Calculated properties

Calculations on the (010) surface of AgCd8In15Br32 (Cm) with DFT (r2SCAN) (remark: perhaps lowered by a distortion) yield a surface energy per unit area of 0.15 J m⁻².
Calculations on the (131) surface of HfTi2Ge (Cmcm) with DFT (PBEsol) yield a surface energy per unit area of 2.04 J m⁻².
Calculations on the Sr2Pb(AsO4)2 (01-15) surface (R-3m, No. 166) with DFT (PBEsol) yield a surface energy per unit area of 0.59 J m⁻².
With r²SCAN+rVV10, we obtain for the KTi5Te10 (01-1) surface (P-1, No. 2) (another termination) a surface energy per unit area of 0.18 J m⁻².
Calculations on the LaIrCu (011) surface (Imma, No. 74) with DFT (r2SCAN) yield a surface energy per unit area of 1.23 J m⁻².
Calculations on the (111) surface of Ta2Au (P42/mnm) with DFT (r2SCAN) yield a surface energy per unit area of 2.50 J m⁻².
Calculations on the FeSb2Se4 (10-2) surface (C2/m, No. 12) with r²SCAN+rVV10 yield a surface energy per unit area of 0.38 J m⁻².
With r²SCAN+rVV10, we obtain for the Be2Ge2AsP3 (210) surface (C2, No. 5) a surface energy per unit area of 1.27 J m⁻².
Calculations on the CaGa2Te4 (131) surface (Cccm, No. 66) with DFT (r2SCAN) yield a surface energy per unit area of 0.28 J m⁻².
Calculations on the (10-11) surface of CaNi3 (R-3m) with DFT (r2SCAN) yield a surface energy per unit area of 1.44 J m⁻².
Calculations on the C4S6 (10-4) surface (P21/c, No. 14) with r²SCAN+rVV10 yield a surface energy per unit area of 0.18 J m⁻².
With r²SCAN+rVV10, we obtain for the Ba4InI3 (120) surface (P2/c, No. 13) a surface energy per unit area of 0.40 J m⁻².
With r²SCAN+rVV10, we obtain for the (100) surface of CsCuO (Cmcm) a surface energy per unit area of 0.34 J m⁻².
Calculations on the (121) surface of TaFeSi2 (Immm) with DFT (r2SCAN) yield a surface energy per unit area of 2.32 J m⁻².
With r²SCAN+rVV10, we obtain for the Sc3Cu2Ag (110) surface (P4/mmm, No. 123) a surface energy per unit area of 1.53 J m⁻².
With RPBE, we obtain for the Pd5Au7 (40-1) surface (C2/m, No. 12) a surface energy per unit area of 0.86 J m⁻².
With DFT (r2SCAN), we obtain for the Ba3(BO3)As (10-12) surface (P63/mmc, No. 194) a surface energy per unit area of 0.68 J m⁻².
With DFT (r2SCAN), we obtain for the ThOs2SiC (001) surface (Cmcm, No. 63) a surface energy per unit area of 2.21 J m⁻².
Calculations on the ScAu2In (211) surface (Fm-3m, No. 225) with r²SCAN+rVV10 yield a surface energy per unit area of 1.39 J m⁻².
With DFT (PBEsol), we obtain for the (100) surface of MgCuAs (Pnma) a surface energy per unit area of 0.90 J m⁻².
With DFT (r2SCAN), we obtain for the Ni7PdSi8 (110) surface (P-1, No. 2) (nonmagnetic calculation) a surface energy per unit area of 1.85 J m⁻².
Calculations on the CuMnTe4O10 (100) surface (P42/nbc, No. 133) with r²SCAN+U yield a surface energy per unit area of 0.52 J m⁻².
Calculations on the Sn15SiO32 (001) surface (Fmmm, No. 69) with DFT (r2SCAN) yield a surface energy per unit area of 1.36 J m⁻².
Calculations on the LaIr (111) surface (Cmcm, No. 63) with DFT (r2SCAN) yield a surface energy per unit area of 0.97 J m⁻².
Calculations on the (211) surface of Y16Mo15O44(AsO4) (P-1) with r²SCAN+U yield a surface energy per unit area of 1.59 J m⁻².
With DFT (r2SCAN), we obtain for the Pb15BiTe16 (100) surface (Im-3m, No. 229) a surface energy per unit area of 0.22 J m⁻².
With DFT (r2SCAN), we obtain for the (110) surface of SbO(PO4) (C2/c) a surface energy per unit area of 1.02 J m⁻².
With DFT (r2SCAN), we obtain for the (10-12) surface of Y3PtAg2 (P-3m1) a surface energy per unit area of 1.08 J m⁻².
Calculations on the (110) surface of Mg3ZnSe4 (P-43m) with DFT (r2SCAN) yield a surface energy per unit area of 0.51 J m⁻².
Calculations on the Hf2Mn3Ni (11-23) surface (R-3m, No. 166) with DFT (r2SCAN) yield a surface energy per unit area of 2.13 J m⁻².
Calculations on the PdAuPb (001) surface (Cmcm, No. 63) with DFT (r2SCAN) yield a surface energy per unit area of 0.72 J m⁻².
With r²SCAN+rVV10, we obtain for the PbBi4Te7 (0001) surface (P-3m1, No. 164) a surface energy per unit area of 0.16 J m⁻².